MgCuNF in P3m1
functional: DFT-PBEsol
density ρ: 3.770 g/cc
avg. NN distance rNN: 1.868 Å
unit cell dimension a: 3.311 Å
length of lattice vector c: 5.606 Å
average Cu-site bond length (first coordination sphere): 1.774 Å